## reaction of adsorbed Mo(NH$_3$)F$_5$ to form adsorbed Mo(NH$_2$)(HF)F$_4$ at the molybdenum/nitrogen-terminated (001) face of beta-phase Mo$_2$N
harmonic transition-state theory on RPBE//rev-vdW-DF2 results
remark: a reactant or product has no intact minimum; further bonds break past the saddle
log10 of the rate constant of the forward reaction in s⁻¹ at 200 °C: 11.3
log10 of the rate constant of the forward reaction in s⁻¹ at 300 °C: 11.7
log10 of the rate constant of the forward reaction in s⁻¹ at 400 °C: 11.9

## the reaction CC(O)CHCO* → OCCHCO* + C* on Ru(10-11)
harmonic transition-state theory on rev-vdW-DF2 results
remark: this method missed its lab check on barriers
log10 of the rate constant of the forward reaction in s⁻¹ at 200 °C: 5.3
log10 of the rate constant of the forward reaction in s⁻¹ at 300 °C: 6.9
log10 of the rate constant of the forward reaction in s⁻¹ at 400 °C: 8.0
common logarithm of the rate constant of the back reaction in s⁻¹ per site, at 300 °C and unit coverages: -1.0

## MoCl* + H* → Mo* + HCl* on Mo$_3$Si (110), Si-terminated surface
harmonic transition-state theory on r²SCAN+rVV10//rev-vdW-DF2 results
remark: the same calculation in rev-vdW-DF2 missed its lab check on barriers
200 °C forward rate constant per site at unit coverages, log10(k/s⁻¹): -6.7
300 °C forward rate constant per site at unit coverages, log10(k/s⁻¹): -3.1
400 °C forward rate constant per site at unit coverages, log10(k/s⁻¹): -0.5
common logarithm of the rate constant of the back reaction in s⁻¹ per site, at 300 °C and unit coverages: 12.6

## SiHI$_2$* dissociation to SiHI* and I* on Mo/Si-terminated t-MoSi$_2$(110)
harmonic transition-state theory on optB88-vdW//rev-vdW-DF2 results
remark: the same calculation in rev-vdW-DF2 missed its lab check on barriers
log10 of the rate constant of the forward reaction in s⁻¹ at 200 °C: 10.9
log10 of the rate constant of the forward reaction in s⁻¹ at 300 °C: 11.2
log10 of the rate constant of the forward reaction in s⁻¹ at 400 °C: 11.5
common logarithm of the rate constant of the back reaction in s⁻¹ per site, at 300 °C and unit coverages: 11.8